{"compound": "ordered Ga0.8Al0.2As(010)", "space_group": "Cm, No. 8", "system": "8.0 Å thick film", "method": "DFT (LDA)", "surface formation energy [J m-2]": 0.8}